Computed values

| Formula | Space group | Method | Cell volume per atom [A^3/atom] |
|---|---|---|---|
| Nb₅Cu | P4/mmm, no. 123 | PET-OMat-S (machine-learned potential) | 17.3 |
| Sc₃ZnO | Pm3̄m, no. 221 | r2SCAN | 16.4 |
| Mg₆Rh₂Pd | P3̄m1, no. 164 | PET-OMAD-S (machine-learned potential) | 16.6 |
| Cs₂PoCl₂Br₄ | I4/mmm, no. 139 | HSE06 | 38.7 |